Computed values

Calculations on orthorhombic KSnH in Ama2 (-3% (001) biaxial strain) with HSE06 (remark: doubtful: the cells may differ in a second way, such as a distortion that only some of them made, so their differences needn't come from the stated change) yield a lowest Γ-point phonon frequency excluding acoustic modes (imaginary reported as negative) of -56.16 cm^-1.